{"compound": "(301) Mn2Be surface", "space_group": "I4/mcm", "method": "r2SCAN", "surface formation energy [J/m2]": 2.29}
{"compound": "Cu2IrMoRe2S8", "space_group": "I-42m", "method": "HSE06", "bulk modulus calculated with the HSE06 hybrid functional [GPa]": 140, "elastic shear modulus μ at the HSE06 level [GPa]": 63, "E (HSE06) [GPa]": 163}
{"compound": "Al3CO2", "space_group": "P3", "system": "non-spin-polarized", "method": "r2SCAN+rVV10", "volume [Å³/atom]": 10.4}
{"compound": "GeIrF8", "space_group": "C2/c", "method": "r2SCAN+rVV10", "density ρ [g/cc]": 5.74, "E_compound − E_competing phases [meV/atom]": 9, "cohesive energy Ec [eV atom⁻¹]": 3.95}
{"compound": "Zn3(BO3)2", "space_group": "R-3c", "method": "r2SCAN", "calculated VBM–CBM gap [eV]": 2.55}
{"compound": "ScPdB", "space_group": "P-62m", "method": "r2SCAN", "formation energy from the elements [eV atom⁻¹]": -0.67}
{"compound": "CsMn2SbBr2", "space_group": "P-4m2", "method": "r2SCAN", "formation energy from the elements [eV atom⁻¹]": -0.88}
{"compound": "Sr2PbTiO6", "space_group": "P21/c", "method": "r2SCAN", "B0 [GPa]": 154}